compound  case  method  remark  result
pristine cobalt (0001) substrate  surface Co atom (bonded to 9 Co, and to C and Al of the adsorbate; 0.1 Å above the adsorbate-free surface's top heavy atom) beside intact adsorbed AlMe2Cl, adsorbate coverage of 1.19 per nm²  r2SCAN ΔSCF on r2SCAN+rVV10 geometries  its lab check passed, but had no case like this; partly dissociated, with a bond stretched by over 18%; its calibration, in a metal, may not carry over; at best metastable, as a reacted form is lower; about the mean of a spin-split line  Co 2p3/2 core-level binding energy relative to EF (calibrated against one experimental peak) 778.40 eV
hydroxylated (0001) surface of α-Al₂O₃ with a bridging OH density of 15.3 nm⁻²  Co atom (in a molecule with no bond to the surface; bonded to 5 C and Co; one of 2 alike) of intact adsorbed dicobalt hexacarbonyl tert-butylacetylene, adsorbate coverage of 0.73 per nm²  PBEsol ΔSCF on r2SCAN+rVV10 geometries  its lab check passed, but had no case like this; its calibration, in a metal, may not carry over; less sure for a transition metal in a compound  BE(Co 2p3/2) relative to E_vac of the surface prior to adsorption (single-line experimental calibration) 785.92 eV
adsorbate-free (111) surface of CoSi₂ with Si/Co/Si as its top three atomic layers  surface Co atom (bonded to 7 Si, and to Ta of the adsorbate; 0.4 Å below the adsorbate-free surface's top heavy atom) beside intact adsorbed TaF5, adsorbate coverage of 0.91 per nm²  PBEsol ΔSCF on r2SCAN+rVV10 geometries  its lab check passed, but had no case like this; partly dissociated, with a bond stretched by over 18%; its calibration, in a metal, may not carry over  Co 2p3/2 core-level binding energy relative to EF (calibrated against one experimental peak) 778.93 eV